Computed values

ZrRu2Si (Fm-3m), at 6 GPa by LC-ωPBE => calculated smallest direct gap 5.250 eV
NbNi4Ga (C2/m), +1% biaxial strain in the (010) plane by PBEsol => volume 12 Å³/atom
HfPtNiSi2 (No. 119) by PET-OMat-S (machine-learned potential) => formation energy -0.8 eV/atom
ScMoB2 (No. 38) by PBEsol => formation energy -0.6 eV/atom
ZnCdHg3STe4 (Cm) by r2SCAN => volume 32 Å³/atom
TiV2WN4 (No. 156), at the lattice parameters of TiTa2WN4 by PBEsol => density of states within about 0.2 eV of the Fermi level 0.330 states/eV per atom
Sr2CdCu (No. 160) by PBEsol => density of states within about 0.2 eV of the Fermi level 0.711 states/eV per atom, mean Fermi velocity 4.764 10⁵ m/s, shear modulus (Hill average) 7.63 GPa, Young's modulus (Hill average) 20.47 GPa, elastic constant C11 42.38 GPa, elastic constant C12 27.24 GPa
MgNiO2 (I41/amd), +1% biaxial strain in the (001) plane by OFR2 (remark: not the ground state) => largest spin moment on one atom 1.618 μB
PtN2 (No. 205) by r2SCAN => calculated band gap 1.7 eV
MgLaCu2Ge2 (No. 164), at the lattice parameters of MgLaPd2Ge2 by vdW-DF-cx => density of states within about 0.2 eV of the Fermi level 0.399 states/eV per atom
HfTiP (P-62m) by revTPSS => density of states within about 0.2 eV of the Fermi level 0.883 states/eV per atom
LaNiAl4Ge2 (No. 166), under biaxial strain of -2% in the (0001) plane by PBEsol => density of states within about 0.2 eV of the Fermi level 0.228 states/eV per atom, energy relative to the unstrained cell 9.131 meV/atom, mean in-plane stress, positive in tension -4.011 GPa